crystal & case & theory & remark & log10 of the net rate per site in s⁻¹ at 150 °C, ignoring competing reactions & log10 of the net rate per site in s⁻¹ at 250 °C, ignoring competing reactions & log10 of the net rate per site in s⁻¹ at 350 °C, ignoring competing reactions \\
\hline
OH-terminated amorphous SiO2 (4.1 OH nm⁻²) & reaction O-H* + Hf(OiPr)4 → O-Hf(OiPr)3* + iPrOH (Hf(OiPr)4 = tetraisopropoxohafnium) at a full inhibitor layer of (dimethylamino)trimethylsilane (bound by SiMe3(NMe2) + H* → SiC3H9* + C2H7N; 2.8 per nm²), A = 1.45 nm², P = 10 Pa & transition-state theory on rev-vdW-DF2//r2SCAN+rVV10 & not checked against measurements; one patch of a glass that a learned potential made; the slab has a lower form; with estimated vibrations & -15.8 & -14.1 & -12.8 \\